Computed values

N3Ti2Zr2 in C2/m, No. 12; SOGGA; volume: 11.9 Å^3/atom
AuFe4Zr in F-43m, No. 216; HSE; volume: 14.8 Å^3/atom